Computed values

[HSE06 hybrid DFT] Ti₈V₄Pd₃Au (Cm) (remark: doubtful: it includes the strain energy of another functional's geometry): enthalpy of mixing ΔH_mix from the Ama2 end members Ti₂VAu and Ti₂VPd = -3.892 meV per atom